Computed values

When a Mn substitutional on Sn (Mn<sub>Sn</sub>) in rutile tin dioxide (charge -1, spin 2, about C2h symmetry, nucleus: Sn with 6 O at 2.04 to 2.08 Å, 3.69 Å from the atom with the most spin, mean of 4 alike) is calculated with DFT-HSE06, the net spin on the atom (in its Voronoi cell) is 0.003 electrons, the net s spin on the atom (in its PAW sphere) is 0.002 electrons and the net p spin on the atom (in its PAW sphere) is 0.001 electrons.
When substitutional P on the Al site at the RuAl(110)/Ti(0001) coincidence interface (1.26 nm² of interface per solute atom, supercell with 10:18 surface cells, rotation angle 5.3°, in-plane strains in Ti of -2.2% and -4.2%) is calculated with RPBE (remark: the same calculation in r2SCAN missed its lab check; an idealized interface, with no sites tried inside the Ti; the conductor would break within itself first), the Rice-Wang change in the work of separation per solute atom (negative if embrittling) (solute on the Ti fracture surface) is 1.25 eV.
When B on Si's site next to Be on Si's site in 4H-SiC (P63mc) (in its lowest form at each charge) is calculated with DFT-HSE06 (remark: the pair may not be bound; not checked against measurements), the relaxation volume (charge -2, Fermi level at the valence band top) is -5.9 Å³, the relaxation volume (charge -2, Fermi level at the conduction band bottom) is -6.7 Å³, the slope of the formation energy with tensile biaxial strain in the (001) plane (charge -2, Fermi level at the valence band top) is 222 meV/%, the slope of the formation energy with tensile strain under uniaxial stress along [100] (charge -2, Fermi level at the valence band top, minimum over orientations) is 76 meV/% and the slope of the formation energy with tensile strain under uniaxial stress along [100] (charge -2, Fermi level at the valence band top, maximum over orientations) is 94 meV/%.
We ran r2SCAN+rVV10//rev-vdW-DF2 on the reaction Al(CH3)2(Cp)* → Al(CH3)(Cp)* + CH3* on Al/Cu-terminated η2-CuAl(001) (axes b < c < a) (remark: this method puts whole depositions too far uphill) and found that its reaction energy (each species adsorbed separately) is 0.17 eV.
We ran DFT-HSE06 on the Al–F complex (Al<sub>Ge</sub>–F<sub>i</sub>) in diamond-cubic germanium (Fd-3m) (most stable configuration of each charge state) and found that its lowest principal value of the elastic dipole (positive if it expands the crystal) (charge -2, Fermi level at the valence band top) is 1.3 eV, its middle principal value of the elastic dipole (positive if it expands the crystal) (charge -2, Fermi level at the valence band top) is 7.0 eV and its highest principal value of the elastic dipole (positive if it expands the crystal) (charge -2, Fermi level at the valence band top) is 7.0 eV.
When gaseous SiOF(OH) (name: fluoro(hydroxo)oxosilicon) is calculated with G0W0@ωB97X-D3(BJ)//ωB97X-D3(BJ), the binding energy of occupied level 1 (counted from the highest, with levels of like energy grouped) is 11.8 eV, the binding energy of occupied level 2 (counted from the highest, with levels of like energy grouped) is 12.0 eV, the binding energy of occupied level 3 (counted from the highest, with levels of like energy grouped) is 13.4 eV, the binding energy of occupied level 4 (counted from the highest, with levels of like energy grouped) is 14.8 eV, the binding energy of occupied level 5 (counted from the highest, with levels of like energy grouped) is 16.0 eV and the binding energy of occupied level 6 (counted from the highest, with levels of like energy grouped) is 17.1 eV.
When a Ru substitutional on Ga (Ru<sub>Ga</sub>) in hexagonal gallium nitride (charge -1, spin 2, about Cs symmetry, nucleus: Ga with 4 N at 1.95 Å, 5.22 Å from the atom with the most spin) is calculated with r2SCAN on HSE06 geometries (remark: the ground state is unsure; the isotropic part lacks core polarization; in a test radical the isotropic part was over 25% off the all-electron value), the isotropic ⁶⁹Ga hyperfine coupling a is 6.79 MHz and the axial ⁶⁹Ga hyperfine coupling b (A∥ = a + 2b) is 0.41 MHz.
When the reaction chd* → cyclo[CH<sub>2</sub>CHCHCHCHCH]* + H* on Mo(110) precovered with 1.7 C<sub>6</sub>H<sub>6</sub> per nm² (1.75 nm² cell, chd: 1,3-cyclohexadiene) is calculated with harmonic transition-state theory on rev-vdW-DF2 (remark: this method missed its lab check on clean surfaces' barriers; any barrier to entering the layer is left out; may be too fast, as any rise to the separated fragments isn't counted), the log10 of the reaction probability per collision from the gas (300 °C, if the layer doesn't block it) is 0.0.